At the one-shot HSE06 on r2SCAN+rVV10 orbitals and geometries level, a freestanding (010)-oriented nonpolar Pbcn HfO₂ thin film with a thickness of 6 cation layers (Miller indices referred to a 4.9 × 5.7 × 5.2 Å cell, 1 H₂O adsorbed per 25 Å² surface cell on each side) (remark: not checked against measurements) shows a polymorph energy of the bulk from which the slab was cut, measured from the monoclinic (P21/c) bulk of 65.4 meV per cation.